Compound, Space group, Method, Modulus of rigidity (G) [GPa], Modulus of elasticity [GPa], Poisson's ratio (μ), Mass per unit volume [g cm⁻³], Hydrostatic bulk modulus [GPa], Universal elastic anisotropy (A_U), observed
BaAu2In5, "C2/m, no. 12", r2SCAN meta-GGA, 20.6, 54.9, 0.33, 8.94, 53.6, 1.3, -
ErAu, "Cmcm, no. 63", r2SCAN meta-GGA, 16.9, 48.0, 0.42, 13.2, 94.8, 24, -
MgTi3Pd12, "P4/mmm, no. 123", r2SCAN meta-GGA, 76.0, 200, 0.31, 10.1, 177, 0.85, -
NdOF, Pnma, r2SCAN meta-GGA, 48.1, 128, 0.34, 7.14, 126, 0.20, NdOF (phase not stated): density = 6.69 g/cm³
Sr4As2Te, "Fd-3m, no. 227", r²SCAN+rVV10, 6.1, 17.1, 0.41, 3.63, 30.6, 3.5, -
SrLa2MgN, "P4/mmm, no. 123", r²SCAN+rVV10, 28.5, 71.7, 0.26, 4.71, 48.7, 0.22, -
La8RuZn2, "C2/m, no. 12", r2SCAN meta-GGA, 11.4, 30.3, 0.33, 6.55, 27.3, 1.8, -
Sc7BCl12, "R3, no. 146", r2SCAN meta-GGA, 24.5, 59.0, 0.20, 2.83, 33.0, 0.16, -
Zr6RuAl2, "P-62m, no. 189", r2SCAN meta-GGA, 52.7, 137, 0.29, 6.28, 111, 0.01, -
IrGeP, Pmn21, r2SCAN meta-GGA, 127, 310, 0.22, 10.3, 181, 0.47, -
La6PtSn2, "P-62m, no. 189", r2SCAN meta-GGA, 19.8, 52.3, 0.32, 7.24, 48.6, 0.08, -
ZrCoNi, "Imma, no. 74", r2SCAN meta-GGA, 70.6, 185, 0.31, 8.36, 164, 0.21, -
YPdGe, "Imm2, no. 44", r2SCAN meta-GGA, 51.5, 133, 0.29, 7.63, 106, 0.22, -
Cr3O4, I41/amd, r²SCAN+U, 72.4, 190, 0.31, 5.02, 154, 0.57, -
NiPdAlF6, "C2/c, no. 15", r²SCAN+U, 18.8, 51.0, 0.36, 4.39, 52.8, 1.3, -
Cu2WO5, "C2/m, no. 12", r2SCAN meta-GGA, 20.2, 54.8, 0.36, 6.04, 51.1, 13, -